First-principles data

| Formula | Method | Remark | Forward activation barrier from the adsorbed reactant [eV] | Transition-state energy relative to the gas-phase reactant [eV] |
|---|---|---|---|---|
| the reaction Pt(CH3)3(Cp)* → Pt(CH2)(CH3)2(Cp)* + H* on Pt(111) | rev-vdW-DF2 | this method missed its lab check | 0.84 | -0.44 |